DFT results

r2SCAN+rVV10 run on BiCuSe₂ (space group Pnma, #62) finished: elastic constant (C11) = 83.6 GPa, elastic constant (C12) = 28.2 GPa, elastic constant (C13) = 35.7 GPa, elastic constant (C22) = 90.4 GPa, elastic constant (C23) = 45.4 GPa, elastic constant (C33) = 70.4 GPa
DFT-r2SCAN run on Ba₂PdAuAl₄ (space group Amm2, #38) finished: elastic constant (C11) = 96.6 GPa, elastic constant (C12) = 38.6 GPa, elastic constant (C13) = 31.5 GPa, elastic constant (C22) = 127 GPa, elastic constant (C23) = 28.8 GPa, elastic constant (C33) = 75.6 GPa
r2SCAN+rVV10 run on C9H8BrNO2 (space group P-1) finished: elastic constant (C44) = 2.9 GPa, elastic constant (C55) = 17.5 GPa, elastic constant (C66) = 5.5 GPa, elastic constant (C14) = -2.4 GPa, elastic constant (C15) = -3.7 GPa, elastic constant (C16) = 4.4 GPa
r2SCAN+rVV10 run on Cu₂HgSnTe₃Se (space group Cm, #8) finished: elastic constant (C46) = -0.4 GPa
DFT-r2SCAN run on Y₂RhIrSi₄ (space group Amm2, #38) finished: elastic constant (C11) = 188 GPa, elastic constant (C12) = 97.1 GPa, elastic constant (C13) = 137 GPa, elastic constant (C22) = 176 GPa, elastic constant (C23) = 95.8 GPa, elastic constant (C33) = 231 GPa
r2SCAN+U run on CoFe3V2(PO4)6 (space group P1) finished: elastic constant (C45) = -2.5 GPa, elastic constant (C46) = -2.5 GPa, elastic constant (C56) = 12.6 GPa
DFT-r2SCAN run on Heusler Ni₂MnGe finished: elastic constant (C11) = 182 GPa, elastic constant (C12) = 170 GPa, elastic constant (C44) = 90.8 GPa
DFT-r2SCAN run on Y₅AsSe₄ (space group Immm, #71) finished: elastic constant (C44) = 24.1 GPa, elastic constant (C55) = 87.5 GPa, elastic constant (C66) = 24.5 GPa
DFT-r2SCAN run on Rh2ZnIn2 (space group Immm) finished: elastic constant (C44) = 52.0 GPa, elastic constant (C55) = 41.6 GPa, elastic constant (C66) = 79.5 GPa
r2SCAN+rVV10 run on Sr2AuP2 (space group C2/m) finished: elastic constant (C44) = 42.5 GPa, elastic constant (C55) = 47.2 GPa, elastic constant (C66) = 22.6 GPa, elastic constant (C15) = -16.3 GPa, elastic constant (C25) = -5.4 GPa, elastic constant (C35) = -1.0 GPa
DFT-r2SCAN run on ordered Sn₀.₇₅Ge₀.₂₅O₂ (space group Immm, #71) finished: elastic constant (C11) = 467 GPa, elastic constant (C12) = 177 GPa, elastic constant (C13) = 133 GPa, elastic constant (C22) = 425 GPa, elastic constant (C23) = 9.2 GPa, elastic constant (C33) = 434 GPa
DFT-r2SCAN run on Mg₂ScSbO₆ (space group R3, #146) finished: elastic constant (C11) = 310 GPa, elastic constant (C12) = 119 GPa, elastic constant (C13) = 102 GPa, elastic constant (C33) = 284 GPa, elastic constant (C44) = 103 GPa, elastic constant (C14) = 3.3 GPa
DFT-r2SCAN run on Ca₃Au₃In (space group Pnma, #62) finished: elastic constant (C44) = 36.3 GPa, elastic constant (C55) = 19.9 GPa, elastic constant (C66) = 28.5 GPa
DFT-r2SCAN run on BaNi₂Al₃ (space group Cmcm, #63) finished: elastic constant (C11) = 139 GPa, elastic constant (C12) = 76.2 GPa, elastic constant (C13) = 31.1 GPa, elastic constant (C22) = 135 GPa, elastic constant (C23) = 61.8 GPa, elastic constant (C33) = 197 GPa
r2SCAN+U run on AgCuNiF₆ (space group P3̄1c, #163) finished: elastic constant (C11) = 123 GPa, elastic constant (C12) = 76.6 GPa, elastic constant (C13) = 54.3 GPa, elastic constant (C33) = 67.4 GPa, elastic constant (C44) = 18.8 GPa, elastic constant (C15) = 4.6 GPa
DFT-r2SCAN run on NbCuZnGa (space group Pmmm, #47) finished: elastic constant (C11) = 240 GPa, elastic constant (C12) = 122 GPa, elastic constant (C13) = 103 GPa, elastic constant (C22) = 239 GPa, elastic constant (C23) = 104 GPa, elastic constant (C33) = 218 GPa
DFT-r2SCAN run on La₂Mg₄PdAg (space group Amm2, #38) finished: elastic constant (C11) = 70.2 GPa, elastic constant (C12) = 46.5 GPa, elastic constant (C13) = 28.6 GPa, elastic constant (C22) = 71.3 GPa, elastic constant (C23) = 42.1 GPa, elastic constant (C33) = 92.3 GPa
r2SCAN+rVV10 run on La₄GaAsSe₂ (space group P2/m, #10) finished: elastic constant (C44) = 51.1 GPa, elastic constant (C55) = 53.0 GPa, elastic constant (C66) = 37.9 GPa, elastic constant (C15) = -19.5 GPa, elastic constant (C25) = 22.6 GPa, elastic constant (C35) = -0.2 GPa
r2SCAN+rVV10 run on Na3BaSr2Sb3 (space group Amm2) finished: elastic constant (C44) = 20.2 GPa, elastic constant (C55) = 25.8 GPa, elastic constant (C66) = 28.0 GPa
DFT-r2SCAN run on La₂MgIr₃Ge₄ (space group P4̄m2, #115) finished: elastic constant (C11) = 193 GPa, elastic constant (C12) = 86.7 GPa, elastic constant (C13) = 106 GPa, elastic constant (C33) = 193 GPa, elastic constant (C44) = 58.5 GPa, elastic constant (C66) = 28.3 GPa
DFT-r2SCAN run on TaNi₂Ir (space group Amm2, #38) finished: elastic constant (C44) = 131 GPa, elastic constant (C55) = 83.1 GPa, elastic constant (C66) = 101 GPa
DFT-r2SCAN run on Sc₄TiCu₅ (space group P4/mmm, #123) finished: elastic constant (C11) = 144 GPa, elastic constant (C12) = 78.9 GPa, elastic constant (C13) = 81.3 GPa, elastic constant (C33) = 148 GPa, elastic constant (C44) = 52.0 GPa, elastic constant (C66) = 52.1 GPa
r2SCAN+U run on Ca2FeAl2Si3O12(OH) (space group P21/m) finished: elastic constant (C46) = -11.4 GPa
DFT-r2SCAN run on Ni₈ZnSi₂ (space group Immm, #71) finished: elastic constant (C11) = 320 GPa, elastic constant (C12) = 158 GPa, elastic constant (C13) = 167 GPa, elastic constant (C22) = 272 GPa, elastic constant (C23) = 180 GPa, elastic constant (C33) = 243 GPa